First-principles data

r2SCAN run on ZrNbC2 (space group P4/mmm), on the lattice of TiNbC2 finished: N(E) within ~0.2 eV of E_F = 0.269 states/eV per atom, average v_F = 7.543 10⁵ m/s
PBEsol run on BaSrFeBiO6 (space group F-43m, no. 216) (remark: not the ground state; doubtful) finished: N(E) within ~0.2 eV of E_F = 0.116 states/eV per atom, DOS spin polarization near E_F = -79.88 %
rSCAN run on TiTaN2 (space group P3m1, no. 156) finished: N(E) within ~0.2 eV of E_F = 0.689 states/eV per atom, average v_F = 2.783 10⁵ m/s
WC run on SnHgSeTe (space group R3m) finished: N(E) within ~0.2 eV of E_F = 0.432 states/eV per atom, average v_F = 6.938 10⁵ m/s
PBE run on MoSiC2 (space group P6_3mc, no. 186), under biaxial strain of -1% in the (0001) plane finished: N(E) within ~0.2 eV of E_F = 0.371 states/eV per atom
PBEsol run on Ti2Co3Al3 (space group P-4m2, no. 115) finished: N(E) within ~0.2 eV of E_F = 0.983 states/eV per atom
optB88-vdW run on MnCoAl2 (space group P4/mmm, no. 123), (110) biaxial strain, ε_∥ = +2.4%, ε_⊥ = 0 finished: N(E) within ~0.2 eV of E_F = 0.714 states/eV per atom, average v_F = 2.795 10⁵ m/s, DOS spin polarization near E_F = -65.65 %, maximum site-projected spin moment = 1.629 μ_B
SCAN run on D022 ZrAl3 finished: N(E) within ~0.2 eV of E_F = 0.323 states/eV per atom
GFN1-xTB (tight binding) run on MoNbSe4 (space group P-6m2, no. 187), external pressure of 8 GPa finished: N(E) within ~0.2 eV of E_F = 0.764 states/eV per atom
PBEsol run on MgSi2 (space group R-3m, no. 166), [0001] axis strained uniaxially by +1.6% finished: N(E) within ~0.2 eV of E_F = 0.275 states/eV per atom, average v_F = 7.897 10⁵ m/s, elastic strain energy = 1.502 meV per atom, σ (uniaxial, tension positive) = 1.524 GPa
PBEsol run on In3GaBi4 (space group Pmm2), +2.4% biaxial strain in the (100) plane, other dimensions held finished: N(E) within ~0.2 eV of E_F = 0.302 states/eV per atom, elastic strain energy = 8.266 meV per atom, average in-plane stress (tensile positive) = 1.872 GPa
WC run on B2 PbTe finished: N(E) within ~0.2 eV of E_F = 0.608 states/eV per atom, average v_F = 6.106 10⁵ m/s
RPBE+SOC run on Nb3Mo3PtAl (space group R3), +2% uniaxial strain along [0001], other dimensions held finished: N(E) within ~0.2 eV of E_F = 1.244 states/eV per atom
PBE run on CrMoO6 (space group P4/mmm, no. 123) finished: N(E) within ~0.2 eV of E_F = 0.429 states/eV per atom, DOS spin polarization near E_F = -37.95 %
PBE run on BaCo2Bi2O (space group P4/mmm, no. 123) finished: N(E) within ~0.2 eV of E_F = 1.071 states/eV per atom, DOS spin polarization near E_F = -27.98 %, maximum site-projected spin moment = 1.401 μ_B
r2SCAN+rVV10 run on RuCrCN (space group P6_3mc, no. 186), external pressure of 7.5 GPa finished: N(E) within ~0.2 eV of E_F = 0.635 states/eV per atom
PBEsol run on InTe2 (space group P-3m1), +1% biaxial strain in the (001) plane finished: N(E) within ~0.2 eV of E_F = 0.578 states/eV per atom
LDA run on GeSb2Se2Te2 (space group R-3m), -1.5% biaxial strain in the (0001) plane finished: N(E) within ~0.2 eV of E_F = 0.167 states/eV per atom, elastic strain energy = 2.776 meV per atom, average in-plane stress (tensile positive) = -0.965 GPa
PBE run on PbTaTe3 (space group P6_3/mmc, no. 194), external pressure of 3 GPa finished: N(E) within ~0.2 eV of E_F = 0.554 states/eV per atom
LDA run on VSnS2Se2 (space group P3m1, no. 156), under biaxial strain of +0.75% in the (0001) plane finished: N(E) within ~0.2 eV of E_F = 0.308 states/eV per atom, DOS spin polarization near E_F = 74.79 %, maximum site-projected spin moment = 1.149 μ_B
PBE run on Sr2TiNbO6 (space group P4/mmm, no. 123), (001) biaxial strain, ε_∥ = -3%, ε_⊥ = 0 finished: N(E) within ~0.2 eV of E_F = 0.185 states/eV per atom, elastic strain energy = 34.52 meV per atom, average in-plane stress (tensile positive) = -15.38 GPa
r2SCAN run on Pt, external pressure of 6 GPa finished: N(E) within ~0.2 eV of E_F = 1.697 states/eV per atom, average v_F = 4.490 10⁵ m/s, temperature of fusion (T_fus) = 1825 K [observed: Pt (fcc, Fm-3m) at ambient pressure: melting point = 2047 K]
revTPSS run on SrScSn2Si2 (space group Amm2, no. 38) finished: N(E) within ~0.2 eV of E_F = 0.421 states/eV per atom
PBEsol run on gamma-Nb4N3 (space group I4/mmm, no. 139), (001) biaxial strain, ε_∥ = +3%, ε_⊥ = 0 finished: N(E) within ~0.2 eV of E_F = 0.431 states/eV per atom, elastic strain energy = 45.37 meV per atom, average in-plane stress (tensile positive) = 19.34 GPa